Simulation summary

r2SCAN run on tetragonal CsCu6P2 in P4/mmm, #123 finished: ρ_calc = 5.94 g cm⁻³, formation energy ΔE_cp relative to the most competing phases = 8 meV/atom, atomization energy per atom = 3.61 eV per atom, DOS at the Fermi level = 0.33 per eV per atom
r2SCAN run on monoclinic Zr2MoO7 in P2_1/c, #14 finished: ρ_calc = 5.41 g cm⁻³, formation energy ΔE_cp relative to the most competing phases = 69 meV/atom, atomization energy per atom = 6.70 eV per atom
r2SCAN run on monoclinic strontium manganate(VI) in P2_1/c, #14 finished: ρ_calc = 4.02 g cm⁻³, formation energy ΔE_cp relative to the most competing phases = 21 meV/atom, atomization energy per atom = 4.91 eV per atom
r2SCAN run on monoclinic Y2Ta3Ge4 in P2_1/c, #14 finished: ρ_calc = 10.03 g cm⁻³, formation energy ΔE_cp relative to the most competing phases = -44 meV/atom, atomization energy per atom = 6.00 eV per atom, DOS at the Fermi level = 0.43 per eV per atom
r2SCAN+rVV10 run on hexagonal molybdenum dinitride in P6_3/mmc, #194 finished: ρ_calc = 7.30 g cm⁻³, formation energy ΔE_cp relative to the most competing phases = 7 meV/atom, atomization energy per atom = 5.68 eV per atom
r2SCAN run on tetragonal CaGd2O3 in I4/mmm, #139 finished: ρ_calc = 7.81 g cm⁻³, formation energy ΔE_cp relative to the most competing phases = 98 meV/atom, atomization energy per atom = 6.15 eV per atom, DOS at the Fermi level = 0.18 per eV per atom
r2SCAN run on hexagonal AuInO2 in P6_3/mmc, #194 finished: ρ_calc = 9.67 g cm⁻³, atomization energy per atom = 4.05 eV per atom
r2SCAN run on ZnAlON in R32 finished: ρ_calc = 3.81 g cm⁻³, formation energy ΔE_cp relative to the most competing phases = 93 meV/atom, atomization energy per atom = 4.78 eV per atom
r2SCAN run on BaPt2Au3 in P6/mmm finished: ρ_calc = 14.73 g cm⁻³, formation energy ΔE_cp relative to the most competing phases = 62 meV/atom, atomization energy per atom = 4.41 eV per atom, DOS at the Fermi level = 0.39 per eV per atom
r2SCAN+U+rVV10 run on wolframite-type nickel molybdate finished: ρ_calc = 5.75 g cm⁻³, formation energy ΔE_cp relative to the most competing phases = -55 meV/atom
r2SCAN run on tetragonal Ta2W2As in P4/nmm, #129 finished: ρ_calc = 15.82 g cm⁻³, formation energy ΔE_cp relative to the most competing phases = 89 meV/atom, DOS at the Fermi level = 0.30 per eV per atom
r2SCAN run on LaAuN2 in C2/m, no spin finished: ρ_calc = 8.73 g cm⁻³, atomization energy per atom = 4.77 eV per atom, DOS at the Fermi level = 0.097 per eV per atom
optB88-vdW run on trigonal Ta2CSeS in P321, #150 finished: ρ_calc = 9.33 g cm⁻³, formation energy ΔE_cp relative to the most competing phases = 12 meV/atom, DOS at the Fermi level = 0.03 per eV per atom
r2SCAN run on rhombohedral Fe3ZnC in R-3m, #166 finished: ρ_calc = 7.18 g cm⁻³, formation energy ΔE_cp relative to the most competing phases = 97 meV/atom, atomization energy per atom = 4.53 eV per atom, DOS at the Fermi level = 0.34 per eV per atom
r2SCAN run on orthorhombic Zr8Si8Sb3AsTe4 in Cmm2, #35 finished: ρ_calc = 6.45 g cm⁻³, formation energy ΔE_cp relative to the most competing phases = 47 meV/atom, atomization energy per atom = 5.03 eV per atom, DOS at the Fermi level = 0.28 per eV per atom
r2SCAN run on orthorhombic Rh5Al3 in Cmmm, #65 finished: ρ_calc = 9.15 g cm⁻³, formation energy ΔE_cp relative to the most competing phases = 84 meV/atom, atomization energy per atom = 5.54 eV per atom, DOS at the Fermi level = 0.48 per eV per atom
r2SCAN run on GdAg9Au17 in Cm finished: ρ_calc = 15.44 g cm⁻³, formation energy ΔE_cp relative to the most competing phases = 28 meV/atom, atomization energy per atom = 3.40 eV per atom, DOS at the Fermi level = 0.31 per eV per atom
r2SCAN+rVV10 run on Cs4SnS4 in P-43n finished: ρ_calc = 3.80 g cm⁻³, formation energy ΔE_cp relative to the most competing phases = -39 meV/atom, atomization energy per atom = 3.39 eV per atom
r2SCAN run on rhombohedral Ca6La14BeSn7O42 in R3, #146 finished: ρ_calc = 6.14 g cm⁻³, formation energy ΔE_cp relative to the most competing phases = 56 meV/atom, atomization energy per atom = 6.11 eV per atom
r2SCAN run on orthorhombic rubidium metasilicate in Cmcm, #63 finished: ρ_calc = 3.72 g cm⁻³, formation energy ΔE_cp relative to the most competing phases = 29 meV/atom, atomization energy per atom = 4.90 eV per atom
r2SCAN run on orthorhombic Ta4GaC2 in Cmcm, #63 finished: ρ_calc = 14.16 g cm⁻³, formation energy ΔE_cp relative to the most competing phases = 63 meV/atom, atomization energy per atom = 7.69 eV per atom, DOS at the Fermi level = 0.37 per eV per atom
r2SCAN+U+rVV10 run on trigonal vanadium(II) fluoride in P-3m1, #164 finished: ρ_calc = 4.04 g cm⁻³, formation energy ΔE_cp relative to the most competing phases = 104 meV/atom; vs expt.: VF2 (P42/mnm): density = 3.96 g/cm³ (293 K)
r2SCAN+rVV10 run on orthorhombic CaGeAs in Cmcm, #63 finished: ρ_calc = 4.20 g cm⁻³, formation energy ΔE_cp relative to the most competing phases = 108 meV/atom, atomization energy per atom = 3.87 eV per atom, DOS at the Fermi level = 0.16 per eV per atom
r2SCAN run on ferropseudobrookite (iron dititanate) finished: ρ_calc = 4.20 g cm⁻³, formation energy ΔE_cp relative to the most competing phases = 17 meV/atom, atomization energy per atom = 6.37 eV per atom
r2SCAN run on tetragonal PdZnAl4As4 in I-4, #82 finished: ρ_calc = 4.26 g cm⁻³, formation energy ΔE_cp relative to the most competing phases = 251 meV/atom, atomization energy per atom = 3.51 eV per atom
r2SCAN+rVV10 run on LiIn4Al3As6Te2 in P-4m2 finished: ρ_calc = 4.84 g cm⁻³, formation energy ΔE_cp relative to the most competing phases = 22 meV/atom, atomization energy per atom = 3.45 eV per atom
r2SCAN+rVV10 run on Ba3AlHO4 in I4/mcm finished: ρ_calc = 5.66 g cm⁻³, formation energy ΔE_cp relative to the most competing phases = 22 meV/atom, atomization energy per atom = 5.42 eV per atom
PBEsol run on monoclinic MgZr8Al2Pb4N4 in Pm, #6 finished: ρ_calc = 7.84 g cm⁻³, formation energy ΔE_cp relative to the most competing phases = 52 meV/atom, DOS at the Fermi level = 0.38 per eV per atom
r2SCAN run on tetragonal NaLi5Co8Al10 in P4mm, #99 finished: ρ_calc = 3.85 g cm⁻³, formation energy ΔE_cp relative to the most competing phases = 44 meV/atom, atomization energy per atom = 3.80 eV per atom, DOS at the Fermi level = 0.30 per eV per atom
r2SCAN run on Ga2SeO6 in P42/mnm finished: ρ_calc = 6.03 g cm⁻³, formation energy ΔE_cp relative to the most competing phases = 60 meV/atom, atomization energy per atom = 4.17 eV per atom
r2SCAN run on RbBaZnIO6 in F-43m finished: ρ_calc = 6.36 g cm⁻³, formation energy ΔE_cp relative to the most competing phases = 57 meV/atom, atomization energy per atom = 3.74 eV per atom
r2SCAN run on tetragonal Na3Al5Se8 in P422, #89 finished: ρ_calc = 3.71 g cm⁻³, formation energy ΔE_cp relative to the most competing phases = 112 meV/atom, atomization energy per atom = 3.61 eV per atom